Task: estimate the PBEsol on HSE06 geometries result for interstitial N in wurtzite AlN (P63mc) (charge 0, spin 1/2, about Cs symmetry).
Answer: net unpaired spin on all aluminum atoms combined 0.08 electrons and net unpaired spin on all nitrogen atoms combined 0.92 electrons

Task: estimate the HSE06 hybrid DFT result for an Oᵢ-C_Al pair in alpha-alumina (R-3c) (charge +2, spin 1/2, about C1 symmetry).
Answer: net unpaired spin on all aluminum atoms combined -0.01 electrons, net unpaired spin on all carbon atoms combined 0.00 electrons and net unpaired spin on all oxygen atoms combined 1.01 electrons

Q: What does DD-PBE0 on HSE06 geometries give for a N_O-Al_Hf pair in m-hafnium oxide (charge +1, spin 1/2, on the O site with 3 Hf at a mean 2.08 Å, about C1 symmetry) (remark: this charge is never the stable one)?
A: The net unpaired spin on all aluminum atoms combined is 0.00 electrons, the net unpaired spin on all hafnium atoms combined is 0.00 electrons, the net unpaired spin on all nitrogen atoms combined is 0.75 electrons and the net unpaired spin on all oxygen atoms combined is 0.25 electrons.

Task: estimate the DD-PBE0 on HSE06 geometries result for a Cᵢ-Al_Si pair in diamond cubic silicon (charge 0, spin 1/2, about C2v symmetry).
Answer: net unpaired spin on all aluminum atoms combined 0.01 electrons, net unpaired spin on all carbon atoms combined 0.52 electrons and net unpaired spin on all silicon atoms combined 0.47 electrons